Crystal & System & Theory & Remark & Result \\
\hline
SiO2 on Si(001) & Si dangling bond (backed by three Si, a model of the Pb1 centre) near the interface, 0.6 Å into the Si from interface 2, total charge 0, reaction: Si• + H2 → Si-H + H & HISS + transition-state theory with a kT/h prefactor & one path at one site in one model; the same calculation in HSE06 missed its lab check & log10 k$_f$ (k$_f$ in s⁻¹, ZPE-corrected) at 125 °C 1.7; log10 k$_f$ (k$_f$ in s⁻¹, ZPE-corrected) at 400 °C 6.5 \\
regular Si-O bond near the interface of nitrided SiO2 on 4H-SiC(11-20) & 0.7 Å into the amorphous SiO2 from interface 1, total charge 0, reaction: Si-O + H2O → Si-OH + H-O & r²SCAN+rVV10 + transition-state theory with a kT/h prefactor & one path at one site in one model; may include a change elsewhere in the stack; not checked against measurements & log10 k$_f$ (k$_f$ in s⁻¹, ZPE-corrected) at 125 °C -0.9; log10 k$_f$ (k$_f$ in s⁻¹, ZPE-corrected) at 400 °C 5.0; log10(k$_{rev}$/s⁻¹) with zero-point energy correction at 125 °C 10.8; log10(k$_{rev}$/s⁻¹) with zero-point energy correction at 400 °C 11.9 \\